Computed values

| formula | symmetry | case | functional | result |
|---|---|---|---|---|
| WMoSe$_{2}$S$_{2}$ | P$\bar{6}$m2 | - | HSE06+D3 | ΔE$_{f}$ -0.8 eV/atom |
| Li$_{2}$Ti$_{3}$O$_{6}$ | Fddd | - | r2SCAN meta-GGA | ΔE$_{f}$ -3.0 eV/atom |
| CuIn$_{3}$P$_{2}$Te$_{2}$ | P$\bar{4}$m2 | - | r2SCAN+rVV10 | V/N 28 Å3/atom |
| Sc3Zr2N4 | R-3m | - | r2SCAN meta-GGA | ΔE$_{f}$ -1.9 eV/atom |
| TaMo3 | P4/mmm | - | r2SCAN meta-GGA | bulk modulus K 258 GPa |
| TaCrGe | P$\bar{6}$2m | - | DFT (PBEsol) | total magnetic moment per atom 0.0 μ_B/atom |
| RbSr10SnSb9 | Iba2 | - | r2SCAN+rVV10 | V/N 34 Å3/atom |
| YRuO$_{4}$ | P2$_{1}$/c | - | r2SCAN meta-GGA | mass density 5.88 g cm⁻³; formation energy with respect to competing phases -33 meV/atom; energy of cohesion 5.93 eV/atom |
| Cs6Sn2O7 | P21/c | (10-1) surface | r2SCAN meta-GGA | specific surface energy 0.3 J/m^2 |
| HgWSe2 | P-6m2 | - | Meep, on r2SCAN+rVV10 with the gap of HSE06 | contrast of the reticle's dense line/space pattern 94.7 %; mask-induced best-focus difference between two pitches 7.2 nm |
| Bi$_{8}$TiF$_{6}$ | C2/m | - | r2SCAN meta-GGA | mass density 7.67 g cm⁻³; formation energy with respect to competing phases 56 meV/atom; energy of cohesion 3.51 eV/atom |
| Sr$_{3}$LuBi$_{3}$ | Pnma | - | r2SCAN's bands fitted to HSE06's (with spin-orbit coupling) | HSE06+SOC band gap of the bands used 1.14 eV |
| Ba$_{4}$Pb$_{3}$Ti$_{4}$Nb$_{4}$O$_{24}$ | R$\bar{3}$m | - | r2SCAN meta-GGA | computed energy gap 0.0 eV |
| K7PuB48 | Pm-3m | - | r2SCAN meta-GGA | total magnetic moment per atom 0.0 μ_B/atom |
| CuNd2O7Sb | Imma | - | r2SCAN+U | modulus of rigidity 90 GPa; modulus of elasticity 230 GPa |
| SrMg$_{2}$N$_{2}$ | P$\bar{3}$m1 | - | HSE06 hybrid DFT | total magnetic moment per atom 0.0 μ_B/atom |